First-principles data

In7As3Bi4 in R3m by PBEsol → volume per atom 34 Å³/atom